an adlayer of CH₃CH(CH₂)CH₃ on the Al termination of RuAl(100) (1.07 nm² surface supercell) was studied in r2SCAN+rVV10//rev-vdW-DF2 (remark: not checked against measurements; at best metastable in rev-vdW-DF2; a forced packing, past saturation), where its average formation energy per adsorbate with respect to CH₄ and H₂ gases, 7.4 adsorbates/nm² equals 4.20 eV. An O atom (bonded to 4 Zn; 3.18 Å from the defect) at an O vacancy (charge 0; the missing O was bonded to 2 Ga and 1 Zn; nearest metals Ga at 1.6 Å, Ga at 1.6 Å, Zn at 2.4 Å, Zn at 3.2 Å and Zn at 3.6 Å) in non-crystalline In–Ga–Zn oxide with [In]:[Ga]:[Zn] = 1:1:2 was studied in HSE06 on r2SCAN geometries (remark: such values missed their lab check; a learned potential made the glass), where its ¹⁷O quadrupole coupling C_Q (eQV_zz/h) equals -2.75 MHz. CH₃CCHC(CH₂)O on Co/Si-terminated CoSi(100) was studied in r2SCAN+rVV10//rev-vdW-DF2 (remark: the same calculation in rev-vdW-DF2 missed its lab check; the slab's lower magnetic state isn't used), where its formation energy referenced to gas-phase CH₄, H₂O and H₂ equals 5.01 eV. Within binary-encounter-Bethe (BEB) theory on Hartree-Fock orbitals with an ωB97M-V threshold, gaseous SnBr4 (name: tin tetrabromide) (remark: not checked against measurements) is found to have a total electron-impact ionization cross section at 12 eV of 0.414 Å², a total electron-impact ionization cross section at 15 eV of 3.39 Å², a total electron-impact ionization cross section at 20 eV of 8.42 Å², a total electron-impact ionization cross section at 30 eV of 14.3 Å², a total electron-impact ionization cross section at 50 eV of 18.2 Å² and a total electron-impact ionization cross section at 70 eV of 18.4 Å². the reaction Ti(cyclo[CCHCHCHCH])* → Ti* + cyclo[CCHCHCHCH]* on Si-terminated C54-TiSi2(111) was studied in harmonic transition-state theory on r2SCAN+rVV10//rev-vdW-DF2 (remark: the same calculation in rev-vdW-DF2 missed its lab check on barriers; the surface itself rearranges), where its base-10 logarithm of the per-site reverse rate constant in s⁻¹ at 300 °C and unit coverages equals 6.1. the aqueous oxidation of the Si-Si bond of SiH3-SiH3 (a cluster model of silicon) by H2O2 with HCl (3 further explicit waters, etchant at 1 mol/L, its parts already together, one-step oxidation) was studied in ωB97M-V/C-PCM//B3LYP-D4 (remark: this method missed its lab check), where its ΔG(separated reactants → reactant complex) at 25 °C equals 38.9 kJ mol⁻¹, its Gibbs energy of the transition state relative to the separated reactants (2 Si-O bonds form, Si-Si breaks, O-O breaks and H transfer, 25 °C) equals 140.9 kJ/mol and its G_rel of the product complex (25 °C, reference: infinitely separated reactants) equals -484.5 kJ mol⁻¹. the aqueous cleavage of the Si-O bond of SiF3-OSiH3 (a cluster model of SiO2) by NH2O⁻ (3 further explicit waters, etchant at 1 mol/L, associative path) was studied in ωB97M-V/SMD//B3LYP-D4 (remark: this method missed its lab check; no saddle was found, so a constrained structure stands in for it; in ωB97M-V/SMD it lies below a neighboring minimum, so is no barrier from that side), where its relative Gibbs energy of TS1 (Si-N bond forming and H transfer, 25 °C, separated reactants taken as zero) equals 32.0 kJ mol⁻¹. The oxygen-silicon pair (Oᵢ–Si(Ge)) in α-germanium (at the measured lattice, charge 0, atom: O with 1 Si at 1.61 Å and 1 Ge at 1.79 Å, part of the defect) was studied in r2SCAN, where its ground-state partial charge on oxygen from Bader analysis equals -1.48 e. Within HSE06, an arsenic-for-oxygen substitution (AsO) in tetragonal hafnium oxide (remark: the host's gap may be too narrow; not checked against measurements) is found to have a transition level ε(+5/+1) measured from the VBM of 3.44 eV, a transition level ε(+5/+1) measured down from the CBM of 2.88 eV, a transition level ε(+1/-1) measured from the VBM of 3.62 eV and a transition level ε(+1/-1) measured down from the CBM of 2.70 eV. LaAuCd [P-62m] (at the r2SCAN equilibrium geometry) was studied in r2SCAN + Boltzmann transport with a constant mean free path (remark: this method missed its lab check; the bands' parts of the mean Hall coefficient nearly cancel, so unequal scattering could change even its sign), where its apparent Hall density at T = 295 K based on the magnitude of the average R_H equals 9.11 ×10²² cm⁻³ and its Hall mobility per nm of mean free path at 295 K equals 0.441 cm2/V·s. HfCl4 adsorbed on a full inhibitor layer of acetylacetone (enol) (bound by Hacac + OH* → C5H7O2* + H2O; 3.1 per nm²) on amorphous Ta₂O₅ surface bearing 4.7 OH groups per nm² (1.27 nm² surface unit cell) was studied in rev-vdW-DF2//r2SCAN+rVV10 (remark: not checked against measurements; one patch of a glass that a learned potential made; the slab has a lower form), where its energy of molecular adsorption, with negative values meaning bound equals -1.51 eV. Within r2SCAN-D4//ωB97X-D3(BJ), the gas-phase dissociative ionization e⁻ + Cu(OMe) → Cu⁺ + OCH3 + 2 e⁻ (remark: not checked against measurements) is found to have a thermochemical threshold at 0 K of 10.73 eV. Within r2SCAN-D4//ωB97X-D3(BJ), the gas-phase dissociation SiMe3(StBu) → SiMe2(StBu) + CH3 (remark: not checked against measurements) is found to have a ΔE_diss(0 K) of 3.47 eV. gaseous MoO2Cl2 (name: dichlorodioxomolybdenum) was studied in CCSD(T)//ωB97X-D3(BJ) (remark: not checked against measurements), where its vertical ionization energy equals 12.18 eV, its adiabatic ionization potential equals 11.80 eV, its vertical first electron affinity equals 1.81 eV, its adiabatic EA equals 2.57 eV and its VDE of the anion equals 2.97 eV. the third transition state in the aqueous cleavage of the Si-N bond of Si(NH2)3-NHSi(OH)3 (a cluster model of silicon nitride) by acid hydrolysis with H3O⁺ (3 further explicit waters, etchant at 1 mol/L, associative path; at this point: 2 H transfers) was studied in ωB97M-V/SMD//B3LYP-D4, where its bond order (Wiberg) of the Si–N linkage to the departing fragment equals 0.73, its IAO-derived charge of the silicon center equals 1.74 e and its partial charge on the leaving nitrogen from intrinsic atomic orbital analysis equals -1.21 e. The reaction Sn(acac)3* + F* → Sn vacancy + SnF(acac)3(g) at a top Sn atom (originally bonded to 6 F) on (001) surface of SnF₄ (surface unit cell of 1.65 nm²) was studied in r2SCAN+rVV10 (remark: not checked against measurements; a state may be metastable; crowded by its periodic images), where its E_des(etch product) equals 4.05 eV. Interstitial oxygen diffusion in RhSi (rhodium silicide) [Pnma] was studied in PBEsol on rescaled r2SCAN geometries (remark: not checked against measurements), where its classical migration barrier in the [010] direction (no zero-point correction) equals 0.21 eV and its ZPE-corrected migration barrier in the [010] direction (ZPE from r2SCAN) equals 0.18 eV. Within r2SCAN with HSE06 band edges, interstitial Co in B4C [Cm] (with the pure elements as reservoirs) (remark: a lower state may be missing; not checked against measurements) is found to have a formation energy with the Fermi level at midgap of 3.28 eV and a ground-state defect charge for E_F − E_V = E_g/2 of 0.00 e. Within r2SCAN-D4//ωB97X-D3(BJ), the gas-phase dissociative ionization e⁻ + WSCl → WCl⁺ + S + 2 e⁻ (remark: not checked against measurements) is found to have a thermochemical threshold at 0 K of 13.64 eV. Within r2SCAN on r2SCAN+rVV10 geometries, a surface N atom (bonded to 3 H and Si; donating an H bond to Cl, donating 2 H bonds to N; level with the adsorbate-free surface's top heavy atom) beside reacted HCl (split into Cl (with no bond to the surface) and H (on N)) on β-Si3N4(10-10) with 4.5 NH2 and 4.5 NH per nm² (coverage 0.76 per nm²) (remark: other products may be lower) is found to have a Bader effective charge of nitrogen in the ground state of -1.61 e and a final-state partial charge on N from Bader analysis, including the charge of the core hole of -1.50 e. Within r2SCAN ΔSCF on r2SCAN+rVV10 geometries, a Cl atom (bonded to Ga of the surface; accepting 2 H bonds from O) of reacted SiCl4 (split into Cl3Si (on O) and Cl (on Ga)) on amorphous InGaZnO₄ bearing 6.9 OH groups per square nanometer (surface coverage 0.86 nm⁻²) (remark: not checked against measurements; one small patch, and a learned potential made the glass; the surface is metastable, as it has a lower form; other products may be lower) is found to have a Cl 2p3/2 CLS vs. Si-bonded Cl in gas-phase SiCl₄ of -3.67 eV, an initial-state component of the Cl 2p3/2 binding energy shift with respect to Cl bound to Si in gaseous SiCl₄ of -2.13 eV and a final-state relaxation contribution to the Cl 2p3/2 chemical shift from chlorine bonded to silicon in the free SiCl₄ molecule of -1.54 eV. Cl on O's site in amorphous In-Ga oxide (In:Ga = 2:1) was studied in HISS (remark: a learned potential made the glass; not checked against measurements; some sites trap no further electrons; some of its traps are shallow in r2SCAN, and may ionise in a larger cell), where its std. dev. of the charge-state transition level ε(+1/-1) over sites equals 0.31 eV. The tantalum interstitial (Taᵢ) in 3C-silicon carbide (Δμ_i = 0 for all elements, relative to the elemental phases) was studied in HSE06 (remark: a lower state may be missing; a hybrid suits this metal reservoir poorly; not checked against measurements), where its ΔE_f(q = 0) with the Fermi energy at the VBM equals 10.83 eV. RuO4 adsorbed on a full inhibitor layer of trichloro(propyl)silane (bound by Si(nPr)Cl3 → SiC3H7Cl* + 2 Cl*; 1.3 per nm²), less one molecule per cell, on bare Ru(0001) (1.57 nm² cell) was studied in rev-vdW-DF2//r2SCAN+rVV10 (remark: not checked against measurements), where its energy of molecular adsorption, with negative values meaning bound equals -4.19 eV.